Computed values

C54 TiSi2(001) with one adsorbed N atom per cell, 157 Å² surface cell, with a the shortest axis and c the longest by r2SCAN (remark: not checked against measurements; the bare face reconstructs in this cell) -> k∥-conserving fraction of electron reflection 0.68, fraction of electron reflection that is interband 0.30
face-centered cubic Cu(110) with one adsorbed H atom in each surface cell, cell cross-section parallel to the surface: 108 Å² by r2SCAN (remark: not checked against measurements) -> k∥-conserving fraction of electron reflection 0.79, fraction of electron reflection that is interband 0.00
CsCl-type RhAl(110) under a thin melt-quenched SiC layer, layer of 44 atoms per nm², mean of 2 samples, 100 Å² surface cell by r2SCAN (remark: not checked against measurements; a learned potential made the layer; a wider cell would probably scatter more) -> k∥-conserving fraction of electron reflection 0.53, fraction of electron reflection that is interband 0.29
one chlorine atom per cell adsorbed on CsCl-type RhAl(110), cell cross-section parallel to the surface: 100 Å² by r2SCAN (remark: not checked against measurements; a wider cell would probably scatter more) -> k∥-conserving fraction of electron reflection 0.92, fraction of electron reflection that is interband 0.06
Si-terminated fluorite NiSi2(111) under a thin melt-quenched Ru layer, 30 overlayer atoms per nm² in a surface cell of 151 Å², substrate cut with the next (Ni) layer 0.78 Å below its top layer, 2 samples averaged by r2SCAN (remark: not checked against measurements; a learned potential made the layer; so thin a layer can crystallize, which makes the result depend on the cell) -> k∥-conserving fraction of electron reflection 0.55, fraction of electron reflection that is interband 0.39
hcp Ru(0001) roughened by 0.5 monolayer of its own atoms on random lattice sites, arithmetic mean, n = 2 samples, simulation cell 101 Å² in area by r2SCAN (remark: not checked against measurements) -> k∥-conserving fraction of electron reflection 0.23, fraction of electron reflection that is interband 0.60
face-centered cubic Ir(100) with one adsorbed Ru atom in each surface cell, cell cross-section parallel to the surface: 118 Å² by r2SCAN (remark: not checked against measurements) -> k∥-conserving fraction of electron reflection 0.67, fraction of electron reflection that is interband 0.30
bcc Mo(211) roughened by 0.5 monolayer of its own atoms on random lattice sites, arithmetic mean, n = 2 samples, simulation cell 146 Å² in area by r2SCAN (remark: not checked against measurements) -> k∥-conserving fraction of electron reflection 0.34, fraction of electron reflection that is interband 0.44
fcc Ir(100) capped with a thin melt-quenched Ru layer, 27 atoms/nm² layer, averaged over 2 samples, 118 Å² surface cell by r2SCAN (remark: not checked against measurements; a learned potential made the layer; so thin a layer can crystallize, which makes the result depend on the cell) -> k∥-conserving fraction of electron reflection 0.78, fraction of electron reflection that is interband 0.22
(111) surface of L1_2 Al3Zr with one F adatom per cell, cell cross-section parallel to the surface: 116 Å² by r2SCAN (remark: not checked against measurements; a wider cell would probably scatter more) -> k∥-conserving fraction of electron reflection 0.81, fraction of electron reflection that is interband 0.23
CsCl-type RhAl(110) with a thin melt-quenched Ta overlayer, 26 atoms/nm² layer, averaged over 2 samples, 100 Å² surface cell by r2SCAN (remark: not checked against measurements; a learned potential made the layer; so thin a layer can crystallize, which makes the result depend on the cell; the samples are probably one ordered structure; a wider cell would probably scatter more) -> k∥-conserving fraction of electron reflection 0.70, fraction of electron reflection that is interband 0.18
I4/mmm Pt2Si(112) with one adsorbed N atom per cell, cell cross-section parallel to the surface: 137 Å² by r2SCAN (remark: not checked against measurements) -> k∥-conserving fraction of electron reflection 0.58, fraction of electron reflection that is interband 0.38
CsCl-type ScAl(110) with one adsorbed C atom per cell, 128 Å² surface cell by r2SCAN (remark: not checked against measurements; the bare face reconstructs in this cell; includes a change of the whole surface's reconstruction) -> k∥-conserving fraction of electron reflection 0.78, fraction of electron reflection that is interband 0.11
CsCl-type IrAl(110) roughened by 0.75 monolayer of its own atoms on random lattice sites, mean of 2 samples, 101 Å² surface cell by r2SCAN (remark: not checked against measurements; a wider cell would probably scatter more) -> k∥-conserving fraction of electron reflection 0.77, fraction of electron reflection that is interband 0.12
one fluorine atom per cell adsorbed on CsCl-type RuSi(110), cell cross-section parallel to the surface: 96 Å² by r2SCAN (remark: not checked against measurements; a wider cell would probably scatter more) -> k∥-conserving fraction of electron reflection 0.95, fraction of electron reflection that is interband 0.16
silicon-terminated MnP-type NiSi(001) surface after adsorption of one carbon atom per cell, cleavage plane chosen to leave the surface layer 0.59 Å above the adjacent (Ni) layer, 103 Å² in-plane cell by r2SCAN (remark: not checked against measurements; the bare face reconstructs in this cell) -> k∥-conserving fraction of electron reflection 0.45, fraction of electron reflection that is interband 0.44
face-centred cubic aluminum (100) with 7.8 × 10¹⁸ oxygen atoms per m², deposited randomly and annealed, arithmetic mean, n = 2 samples, simulation cell 128 Å² in area by r2SCAN (remark: not checked against measurements) -> k∥-conserving fraction of electron reflection 0.43, fraction of electron reflection that is interband 0.08
O-covered Ru2Al3(110) (Os2Al3 structure type), 16.1 O atoms nm⁻², random deposition followed by annealing, arithmetic mean, n = 2 samples, simulation cell 155 Å² in area by r2SCAN (remark: not checked against measurements; a lower electronic state was found but not used) -> k∥-conserving fraction of electron reflection 0.46, fraction of electron reflection that is interband 0.54
CsCl-type NiAl(110) with one adsorbed Ta atom per cell, 93 Å² surface cell by r2SCAN (remark: not checked against measurements) -> k∥-conserving fraction of electron reflection 0.52, fraction of electron reflection that is interband 0.07
CsCl-type IrAl(110) under a thin melt-quenched TiN layer, layer of 43 atoms per nm², mean of 2 samples, 101 Å² surface cell by r2SCAN (remark: not checked against measurements; a learned potential made the layer; so thin a layer can crystallize, which makes the result depend on the cell; a wider cell would probably scatter more) -> k∥-conserving fraction of electron reflection 0.86, fraction of electron reflection that is interband 0.06
Al-terminated C2/m CuAl(001) under a thin melt-quenched SiO2 layer, layer of 39 atoms per nm², mean of 2 samples, cut with its top layer 0.22 Å above the next (Al) layer, termination variant 1, 146 Å² surface cell, cell with β = 125° by r2SCAN (remark: not checked against measurements; a learned potential made the layer; the bare face reconstructs in this cell) -> k∥-conserving fraction of electron reflection 0.32, fraction of electron reflection that is interband 0.58
Al-terminated θ-CuAl2(001) roughened by a half-monolayer strip of its own atoms between two straight steps, steps about 12.0 Å apart, 144 Å² surface cell by r2SCAN (remark: not checked against measurements) -> k∥-conserving fraction of electron reflection 0.51, fraction of electron reflection that is interband 0.40
fcc Rh(111) with 8.0 F atoms per nm², deposited at random and annealed, mean of 2 samples, 100 Å² surface cell by r2SCAN (remark: not checked against measurements) -> k∥-conserving fraction of electron reflection 0.29, fraction of electron reflection that is interband 0.53
D022 Al3Ti(112) with 16.4 O atoms per nm², deposited at random and annealed, mean of 2 samples, 110 Å² surface cell by r2SCAN (remark: not checked against measurements) -> k∥-conserving fraction of electron reflection 0.59, fraction of electron reflection that is interband 0.33
Si-terminated fluorite CoSi2(111) with a flat, clean surface, cleavage plane chosen to leave the surface layer 0.77 Å above the adjacent (Co) layer, 147 Å² in-plane cell by r2SCAN (remark: not checked against measurements) -> k∥-conserving fraction of electron reflection 1, fraction of electron reflection that is interband 0.47
hcp Ru(0001) under a thin melt-quenched Ta layer, 26 atoms/nm² layer, averaged over 2 samples, 101 Å² surface cell by r2SCAN (remark: not checked against measurements; a learned potential made the layer; so thin a layer can crystallize, which makes the result depend on the cell) -> k∥-conserving fraction of electron reflection 0.43, fraction of electron reflection that is interband 0.48
body-centered cubic W(110) covered by a thin melt-quenched SiO2 overlayer, 40 atoms/nm² layer, averaged over 2 samples, 114 Å² surface cell by r2SCAN (remark: not checked against measurements; a learned potential made the layer) -> k∥-conserving fraction of electron reflection 0.38, fraction of electron reflection that is interband 0.36